DFT results

1. Zn15CdBa8O24 [No. 42]: r2SCANh formation energy from the elements -2.03 eV per atom
2. TaSe4 [No. 124]: r2SCAN+rVV10 formation energy from the elements -0.57 eV per atom
3. Th6Mn23-type Fe23Zr6 [No. 225]: r²SCAN formation energy from the elements -0.13 eV per atom
4. ZnAg2GeTe4 [No. 82]: r2SCAN+rVV10 formation energy from the elements -0.18 eV per atom
5. EuPr [No. 187]: r²SCAN formation energy from the elements 0.01 eV per atom
6. La3ZnN [Pm-3m]: r²SCAN formation energy from the elements -0.75 eV per atom
7. In2IrCe [No. 63]: r²SCAN formation energy from the elements -0.67 eV per atom
8. Ga6Y2Ca [No. 191]: r²SCAN formation energy from the elements -0.70 eV per atom
9. Ti3N2 [No. 167]: r²SCAN formation energy from the elements -1.63 eV per atom
10. Mo7ZrCr8F48 [No. 148]: r2SCAN+U formation energy from the elements -2.99 eV per atom
11. Cd5Au2Ca [No. 71]: r²SCAN formation energy from the elements -0.34 eV per atom
12. Zn8Y2Ba2O13 [No. 8]: r²SCAN formation energy from the elements -2.24 eV per atom